Calculated properties

formula  symmetry  case  method  remark  result
MnNiP  P-62m  Cu substituting for Ni, 16.7% Cu  DFT-PBEsol  -  density of electronic states g(E) within roughly 0.4 eV on either side of the Fermi level 0.653 states/eV per atom; net spin magnetisation per cell 12.41 μ_B; maximum local spin moment 2.055 μ_B
NiFe₃AsP  Pmn2₁  -  DFT-r2SCAN  -  density of electronic states g(E) within roughly 0.4 eV on either side of the Fermi level 0.585 states/eV per atom; DOS spin polarization near EF -30.48 %; maximum local spin moment 2.173 μ_B
lithium thallium telluride Li₃TlTe₃  Pm3̄m  -  optB88-vdW  -  density of electronic states g(E) within roughly 0.4 eV on either side of the Fermi level 0.398 states/eV per atom
Ge  I4₁/amd  neutral F interstitial defect (Fᵢ), +1% biaxial strain in the (001) plane, 32-atom supercell  DFT-PBEsol  doubtful  density of electronic states g(E) within roughly 0.4 eV on either side of the Fermi level 0.113 states/eV per atom
Ti-Mo-Ag-Al compound TiMoAg₂Al₄  P4/mmm  W at the Mo position (W_Mo), 1 of 4 replaced  DFT-PBEsol  -  density of electronic states g(E) within roughly 0.4 eV on either side of the Fermi level 0.654 states/eV per atom; DOS spin polarization near EF 13.66 %; net spin magnetisation per cell 7.404 μ_B; maximum local spin moment 0.793 μ_B
zirconium platinum nickel silicide ZrPtNiSi₂  F222  -  DFT-r2SCAN  -  density of electronic states g(E) within roughly 0.4 eV on either side of the Fermi level 0.565 states/eV per atom
tantalum niobium nitride TaNb₃N₄  Pmm2  neutral Ta vacancy (V_Ta), supercell of 32 atoms  rev-vdW-DF2  -  density of electronic states g(E) within roughly 0.4 eV on either side of the Fermi level 0.261 states/eV per atom
CdSe  Fm-3m  -  DFT (LDA)  doubtful  density of electronic states g(E) within roughly 0.4 eV on either side of the Fermi level 0.217 states/eV per atom
Ti₄CN₃  R3̄m  -  DFT (LDA)  -  density of electronic states g(E) within roughly 0.4 eV on either side of the Fermi level 0.356 states/eV per atom
barium copper gallium phosphide BaCuGaP₂  I4̄m2  neutral Cu vacancy (V_Cu), supercell of 25 atoms  DFT-PBEsol  doubtful  density of electronic states g(E) within roughly 0.4 eV on either side of the Fermi level 0.219 states/eV per atom
W3VS8  Pmm2  -  GFN1-xTB (tight binding)  doubtful: it relaxed to a cell whose proportions differ from the given one's by over 8%  density of electronic states g(E) within roughly 0.4 eV on either side of the Fermi level 0.382 states/eV per atom
Zr₂SiGe  P2₁/m  -  PBE+rVV10L  -  density of electronic states g(E) within roughly 0.4 eV on either side of the Fermi level 0.329 states/eV per atom
Mo-W-Co compound MoWCo₄  F4̄3m  Mn at the Co position (Mn_Co), with 25% manganese  DFT-r2SCAN  -  density of electronic states g(E) within roughly 0.4 eV on either side of the Fermi level 1.011 states/eV per atom; DOS spin polarization near EF -17.95 %; net spin magnetisation per cell 6.09 μ_B; maximum local spin moment 2.281 μ_B
Cu4SbAs  P4mm  P substituting for As, 1 in 4  DFT-PBE  -  density of electronic states g(E) within roughly 0.4 eV on either side of the Fermi level 0.316 states/eV per atom
Si3CGe2  P3m1  neutral Si interstitial, 24-atom cell  DFT-PBEsol  -  density of electronic states g(E) within roughly 0.4 eV on either side of the Fermi level 0.208 states/eV per atom
Pd₄Si₃Ge  Pm  -  MS2  -  density of electronic states g(E) within roughly 0.4 eV on either side of the Fermi level 0.258 states/eV per atom
orthorhombic Ni₂Si  -  neutral antisite Ni on the Si sublattice (Ni_Si), supercell of 24 atoms  MS2  -  density of electronic states g(E) within roughly 0.4 eV on either side of the Fermi level 0.545 states/eV per atom
Ba2ZrRuO6  Fm-3m  -  LAK  -  density of electronic states g(E) within roughly 0.4 eV on either side of the Fermi level 0.237 states/eV per atom; DOS spin polarization near EF -99.85 %; maximum local spin moment 1.489 μ_B
Rh₃Hf₃Si₂Ge  P3  As at the Si position (As_Si) (next to 3 Hf and 6 Rh), 1 of 6 replaced  DFT-PBE  -  density of electronic states g(E) within roughly 0.4 eV on either side of the Fermi level 0.574 states/eV per atom
Hf₄C₃N  Pm3̄m  neutral antisite N on the C sublattice (N_C), supercell of 32 atoms  DFT-r2SCAN  -  density of electronic states g(E) within roughly 0.4 eV on either side of the Fermi level 0.171 states/eV per atom
SnSi₅C₄Ge₂  P3m1  neutral Ge vacancy (V_Ge) (3-fold site), supercell of 48 atoms  DFT-PBE  -  density of electronic states g(E) within roughly 0.4 eV on either side of the Fermi level 0.142 states/eV per atom
manganese germanide Mn₃Ge  P6₃/mmc  neutral Mn vacancy (V_Mn), supercell of 24 atoms  SCAN  -  density of electronic states g(E) within roughly 0.4 eV on either side of the Fermi level 0.670 states/eV per atom; DOS spin polarization near EF -2.40 %; net spin magnetisation per cell 33 μ_B; maximum local spin moment 2.874 μ_B
Pt-Ni-Al compound Pt₃NiAl₆  P3m1  Hg at the Al position (Hg_Al) (site 1 of 6), with 4.17% mercury  DFT-PBEsol  -  density of electronic states g(E) within roughly 0.4 eV on either side of the Fermi level 0.225 states/eV per atom
gold cadmium antimonide AuCdSb  F4̄3m  -  DFT-PBEsol  -  density of electronic states g(E) within roughly 0.4 eV on either side of the Fermi level 0.293 states/eV per atom
GeSi4C  Cm  N substituting for C, 1 in 6  DFT-PBE  -  density of electronic states g(E) within roughly 0.4 eV on either side of the Fermi level 0.103 states/eV per atom
SnSi₄CGe₄  Cm  -  BLYP  -  density of electronic states g(E) within roughly 0.4 eV on either side of the Fermi level 0.101 states/eV per atom
hafnium tantalum selenide HfTaSe₄  P3̄m1  neutral antisite Hf on the Ta sublattice (Hf_Ta), supercell of 24 atoms  r2SCAN+rVV10  -  density of electronic states g(E) within roughly 0.4 eV on either side of the Fermi level 0.303 states/eV per atom
Pt₂S₂SeTe  P3m1  -  LDA (VWN)  -  density of electronic states g(E) within roughly 0.4 eV on either side of the Fermi level 0.267 states/eV per atom
Si2CGe  P-4m2  neutral Li interstitial, 32-atom cell  DFT-PBE  -  density of electronic states g(E) within roughly 0.4 eV on either side of the Fermi level 0.187 states/eV per atom
Co-Ga compound Co₃Ga  P6₃/mmc  Li at the Ga position (Li_Ga), 1 of 6 replaced  DFT-r2SCAN  -  density of electronic states g(E) within roughly 0.4 eV on either side of the Fermi level 0.995 states/eV per atom; DOS spin polarization near EF -69.85 %; net spin magnetisation per cell 29.36 μ_B; maximum local spin moment 1.786 μ_B
iridium platinum oxide IrPtO₄  Cmmm  -  DFT (LDA)  -  density of electronic states g(E) within roughly 0.4 eV on either side of the Fermi level 0.553 states/eV per atom
MoTaS₂Se₂  P6̄m2  P at the S position (P_S), 1 of 8 replaced  vdW-DF-cx  -  density of electronic states g(E) within roughly 0.4 eV on either side of the Fermi level 0.397 states/eV per atom